a-InGaZnO4 (cooling rate 3 K/ps), O atom (bonded to 1 In, 1 Ga and 1 Zn; 3.73 Å from the defect) at an O vacancy holding one H (charge -1; as H on metal; the missing O was bonded to 3 In; nearest metals In at 1.6 Å, In at 2.1 Å, In at 2.2 Å, Ga at 2.9 Å and Ga at 3.5 Å) by r2SCAN meta-GGA (remark: such values missed their lab check; a learned potential made the glass; metals trap two of the electrons, and in HSE06 such forms are almost never as stable as charge +1) → quadrupole coupling C_Q of ¹⁷O -4.31 MHz, field-gradient asymmetry η 0.76